Calculated properties

With GGA-PBEsol, we obtain for TiHgCs2F6 in Fm-3m (at a pressure of 3 GPa) a lattice constant a of 9.215 Å, a crystallographic density D_x of 5.332 g/cc and a mean distance to the closest neighbouring atom of 2.237 Å.
With GGA-PBEsol, we obtain for NbTi2HfN4 in P4mm ((100) biaxial strain, ε_∥ = +1.5%, ε_⊥ = 0) a density of states within about 0.2 eV of the Fermi energy of 0.410 states/eV per atom, a strain energy of 9.364 meV/atom and an average in-plane normal stress (+ tensile, − compressive) of 9.768 GPa.